HSE gives In on Sn's site next to Sb on Sn's site in rutile SnO2 in P42/mnm (charge +1, spin 1/2, about Cs symmetry, nucleus: Sn with 6 O at 2.04 to 2.12 Å, 4.88 Å from the atom with the most spin, mean of 2 alike) (remark: the isotropic part lacks core polarization) an isotropic ¹¹⁹Sn hyperfine coupling constant A$_{iso}$ of 12.6 MHz and an anisotropic ¹¹⁹Sn hyperfine coupling constant b (A∥ = a + 2b) of -0.66 MHz.